First-principles data

Compound & Symmetry & Case & Functional & Result \\
\hline
tetragonal BaAl4 & I4/mmm & (100)-oriented surface, d_slab = 4.5 Å & PBEsol & mean distance to the nearest neighbour 2.828 Å; distance between the film's outermost nuclei 2.778 Å; shortest distance between two atoms 2.619 Å \\
cubic Na3Bi & - & (110)-oriented surface, d_slab = 10.8 Å & r2SCAN & mean distance to the nearest neighbour 3.160 Å; distance between the film's outermost nuclei 8.648 Å; shortest distance between two atoms 3.117 Å \\
orthorhombic NiGe & - & (001)-oriented surface, d_slab = 8.6 Å & PBEsol & mean distance to the nearest neighbour 2.331 Å; distance between the film's outermost nuclei 7.507 Å; shortest distance between two atoms 2.319 Å \\
γ-GaSe & - & sheet, 3-layer stack & PBE+D3(BJ) & mean distance to the nearest neighbour 2.461 Å; height between the outermost atoms 20.68 Å; mean spacing of the layers 7.937 Å \\
Ag3In & P-3m1 & (10-10) surface, 10.4 Å film & r2SCAN & mean distance to the nearest neighbour 2.859 Å; distance between the film's outermost nuclei 8.643 Å; shortest distance between two atoms 2.843 Å \\
Ag4Al & R-3m & (10-11) surface, 10.0 Å film & r2SCAN & mean distance to the nearest neighbour 2.751 Å; distance between the film's outermost nuclei 9.141 Å; shortest distance between two atoms 2.665 Å \\
Tl2PbSnTe4 & - & (100) film, ~7 Å thick ({0001} of the parent hexagonal lattice), outermost Tl replaced by Rb & PBEsol & mean distance to the nearest neighbour 3.098 Å; height between the outermost atoms 7.510 Å; distance from a replaced site to the nearest atom of the rest of the film 3.365 Å \\
Sb4SeTe5 & C2/m & (010) surface, 8.5 Å film & PBEsol & mean distance to the nearest neighbour 2.762 Å; distance between the film's outermost nuclei 8.192 Å; shortest distance between two atoms 2.658 Å \\
wurtzite CdTe & P63mc & (10-10) surface, 7.9 Å film & PBEsol & mean distance to the nearest neighbour 2.750 Å; distance between the film's outermost nuclei 5.888 Å; shortest distance between two atoms 2.708 Å \\
B-Ta2O5 & - & (001)-oriented surface, d_slab = 10.7 Å & r2SCAN & mean distance to the nearest neighbour 1.863 Å; distance between the film's outermost nuclei 11.87 Å; shortest distance between two atoms 1.736 Å \\
rhombohedral ScAlN2 & R-3m & (10-10)-oriented surface, d_slab = 3.5 Å & PBEsol & mean distance to the nearest neighbour 1.945 Å; distance between the film's outermost nuclei 2.312 Å; shortest distance between two atoms 1.874 Å \\
orthorhombic NiSi & Pmmn & (110)-oriented surface, d_slab = 11.0 Å & PBEsol & mean distance to the nearest neighbour 2.308 Å; distance between the film's outermost nuclei 8.898 Å; shortest distance between two atoms 2.276 Å \\